First-principles data

monoclinic HfO2, substitutional Os on the Hf site, charge 0, spin 1, about C1 symmetry, nucleus: Hf with 7 O at 2.04 to 2.22 Å, 3.17 Å from the atom with the most spin by hybrid DFT (HSE06) -> net spin on the atom (in its Voronoi cell) 0.002 electrons, net s spin on the atom (in its PAW sphere) 0.001 electrons
4H-SiC, complex of substitutional Sc on the Si site and substitutional F on the C site, 4H polytype, charge +1, spin 1/2, on the hexagonal site of C and the quasi-cubic site of Si, about Cs symmetry, nucleus: Si with 4 C at 1.87 to 1.90 Å, 2.89 Å from the atom with the most spin by hybrid DFT (HSE06) -> net spin on the atom (in its Voronoi cell) 0.029 electrons, net s spin on the atom (in its PAW sphere) 0.004 electrons, net p spin on the atom (in its PAW sphere) 0.008 electrons, net d spin on the atom (in its PAW sphere) 0.006 electrons
diamond cubic Si (Fd-3m), Bi on Si's site next to interstitial Si, charge 0, spin 1/2, about Cs symmetry, nucleus: Si with 4 Si at 2.29 to 2.45 Å and 1 Bi at 3.06 Å, part of the defect, 3.06 Å from the atom with the most spin by hybrid DFT (HSE06) -> net spin on the atom (in its Voronoi cell) 0.056 electrons, net s spin on the atom (in its PAW sphere) 0.002 electrons, net p spin on the atom (in its PAW sphere) 0.023 electrons